| crystal | symmetry | system | functional | work function [eV] |
|---|---|---|---|---|
| YPd2B2C | I4/mmm | (112) surface | DFT (r2SCAN) | 4.11 |
| Y2Sc4SiS5(131) surface | C2/m, no. 12 | - | DFT-PBEsol | 3.04 |
| PdCu3Be4 | I4/mmm | (100) surface | DFT (r2SCAN) | 5.08 |
| Rb3Zn4As4I(210) surface | P4/mmm, no. 123 | - | DFT (r2SCAN) | 3.99 |
| Y2BiO(110) surface | P4/nmm, no. 129 | - | DFT (r2SCAN) | 2.69 |
| Y4ZrRu2N(10-1) surface | C2/c, no. 15 | - | DFT (r2SCAN) | 2.78 |
| tetrapalladium sulfide (Pd4S) | P-421c, no. 114 | (100) surface | DFT (r2SCAN) | 5.11 |
| Pd2AgHg | I4/mmm | (213) surface | DFT-PBEsol | 4.75 |